formula, symmetry, case, theory, remark, result
ZrTiH₂, "Pmmm, no. 47", biaxially strained by -2% in the (010) plane, GGA-PBEsol, -, N(E) within ~0.2 eV of EF 0.596 states/eV per atom; Fermi velocity averaged over the Fermi surface 2.842 10⁵ m/s; E_strained − E_unstrained 6.822 meV per atom; half-trace of the in-plane stress tensor (compression negative) -4.610 GPa
WPtSe₄, "P3m1, no. 156", in the unit cell of WSnSe₄, rev-vdW-DF2, -, N(E) within ~0.2 eV of EF 0.202 states/eV per atom
Pd₄GeTi, "P-6m2, no. 187", at a pressure of 3 GPa, GGA-PBEsol, -, N(E) within ~0.2 eV of EF 0.715 states/eV per atom
HfTaSiGe, Pmn21, -, DFT-LDA, -, N(E) within ~0.2 eV of EF 0.534 states/eV per atom
Na₃In, "I4/mmm, no. 139", at a pressure of 6 GPa, WC, -, N(E) within ~0.2 eV of EF 0.459 states/eV per atom; Fermi velocity averaged over the Fermi surface 6.337 10⁵ m/s
HfTaN2, P-6m2, -, GGA-PBEsol, -, N(E) within ~0.2 eV of EF 0.331 states/eV per atom; Fermi velocity averaged over the Fermi surface 4.877 10⁵ m/s
BaSrRu₂O₆, "Amm2, no. 38", biaxially strained by -0.5% in the (010) plane, GGA-PBE, -, N(E) within ~0.2 eV of EF 0.646 states/eV per atom; E_strained − E_unstrained 0.673 meV per atom; half-trace of the in-plane stress tensor (compression negative) -1.736 GPa
Ge2SiC, P3m1, +1.5% biaxial strain in the (0001) plane, RPBE, doubtful, N(E) within ~0.2 eV of EF 0.102 states/eV per atom
Hf₂ZrCN₂, "Imm2, no. 44", biaxially strained by +2% in the (001) plane, GGA-PBEsol, -, N(E) within ~0.2 eV of EF 0.262 states/eV per atom
HfNbCrN₃, "P3m1, no. 156", "+2% [0001] uniaxial strain, lateral dimensions fixed", AM05, -, N(E) within ~0.2 eV of EF 0.359 states/eV per atom; spin polarization around the Fermi energy -5.84 %; maximum local spin moment 2.286 Bohr magnetons
fluorite-type LuH₂, "Fm-3m, no. 225", biaxially strained by -1% in the (111) plane, GGA-PBEsol, -, N(E) within ~0.2 eV of EF 0.190 states/eV per atom; Fermi velocity averaged over the Fermi surface 7.234 10⁵ m/s; E_strained − E_unstrained 1.693 meV per atom; half-trace of the in-plane stress tensor (compression negative) -2.406 GPa
CdSe, Fm-3m, -, GGA-PBEsol, doubtful, N(E) within ~0.2 eV of EF 0.199 states/eV per atom
WVS₃Se, "P3m1, no. 156", +1% strain applied along the [11-20] axis, PBE+D3(BJ), -, N(E) within ~0.2 eV of EF 0.248 states/eV per atom; spin polarization around the Fermi energy -32.09 %; maximum local spin moment 0.656 Bohr magnetons; E_strained − E_unstrained 1.037 meV per atom; applied uniaxial stress (σ > 0 for tension) 1.849 GPa
VMo2CrN4, P-6m2, +3.6% shear strain between [11-20] and [0001], GGA-PBE, -, N(E) within ~0.2 eV of EF 0.469 states/eV per atom
TiMoSe₄, "P-6m2, no. 187", -, PBE+D3(BJ), -, N(E) within ~0.2 eV of EF 0.230 states/eV per atom
AuMnP, "P-62m, no. 189", in the unit cell of CuMnP, GGA-PBEsol, -, N(E) within ~0.2 eV of EF 0.442 states/eV per atom; spin polarization around the Fermi energy -63.67 %; maximum local spin moment 1.398 Bohr magnetons
MnFePd₃Ni₃, "P-4m2, no. 115", -, GGA-PBEsol, -, N(E) within ~0.2 eV of EF 0.684 states/eV per atom; spin polarization around the Fermi energy -53.61 %; maximum local spin moment 3.539 Bohr magnetons
Nb4N, Pm-3m, -, BLYP, -, N(E) within ~0.2 eV of EF 1.097 states/eV per atom
LaGaSe₃, "Pm-3m, no. 221", -, PBE+D3(BJ), -, N(E) within ~0.2 eV of EF 0.329 states/eV per atom
A15 V₃Si, "Pm-3n, no. 223", -, TPSS, doubtful, N(E) within ~0.2 eV of EF 1.506 states/eV per atom
IrPdSi₂, "P2₁/m, no. 11", -, SCAN, -, N(E) within ~0.2 eV of EF 0.218 states/eV per atom
MnPTe₃, -, freestanding sheet, GGA-PBEsol, -, N(E) within ~0.2 eV of EF 0.725 states/eV per atom; spin polarization around the Fermi energy -46.08 %; maximum local spin moment 1.819 Bohr magnetons
TiTaNb₂Ru₄, "Amm2, no. 38", at a pressure of 2 GPa, GGA-PBE, -, N(E) within ~0.2 eV of EF 0.943 states/eV per atom
PtSSe, "P-6m2, no. 187", in the unit cell of MoSSe, DFT-LDA, -, N(E) within ~0.2 eV of EF 0.731 states/eV per atom
Nb₄IrCu₃, "P4/mmm, no. 123", in the unit cell of Zr₄IrCu₃, RPBE, -, N(E) within ~0.2 eV of EF 1.172 states/eV per atom
Ag₂AuSn, "Fm-3m, no. 225", -, DFT-LDA, -, N(E) within ~0.2 eV of EF 0.294 states/eV per atom; Fermi velocity averaged over the Fermi surface 10.79 10⁵ m/s
YNi2B2C, I4/mmm, -2% uniaxial strain along [001], r²SCAN, -, N(E) within ~0.2 eV of EF 0.424 states/eV per atom
PdRu₃, "Pm-3m, no. 221", -, PW91, -, N(E) within ~0.2 eV of EF 1.167 states/eV per atom; Fermi velocity averaged over the Fermi surface 5.204 10⁵ m/s
Ti₂SiGe, "C2/m, no. 12", biaxially strained by -2.4% in the (010) plane, GGA-PBEsol, -, N(E) within ~0.2 eV of EF 0.489 states/eV per atom; E_strained − E_unstrained 11.92 meV per atom; half-trace of the in-plane stress tensor (compression negative) -5.308 GPa
LiAgPtSn, F-43m, -, PBEsol+SOC, -, N(E) within ~0.2 eV of EF 0.316 states/eV per atom; Fermi velocity averaged over the Fermi surface 10.02 10⁵ m/s
NiAs-type VS, -, -, GGA-PBE, -, N(E) within ~0.2 eV of EF 0.780 states/eV per atom; Fermi velocity averaged over the Fermi surface 3.428 10⁵ m/s
Li2CdSnGe2, R3m, -, r²SCAN, -, N(E) within ~0.2 eV of EF 0.134 states/eV per atom